First-principles data

compound	symmetry	case	functional	result
FeTeCl7	P1	at 2 GPa	r²SCAN+D3(BJ)	distance from chlorine to the furthest atom in its first coordination sphere 2.334 Å; volume strain εV -10.61 %
C4H20B4Cl2N2O6	P-1	-	HSE06+D3	distance from chlorine to the furthest atom in its first coordination sphere 2.162 Å
C₂H₆Cl₅SeTa	Cmc2₁, #36	-2% isotropic strain within the (001) plane	HSE06+D3	distance from chlorine to the furthest atom in its first coordination sphere 2.332 Å
C₂Cl₄N₃P	Cmcm, #63	-	r²SCAN+D3(BJ)	distance from chlorine to the furthest atom in its first coordination sphere 1.975 Å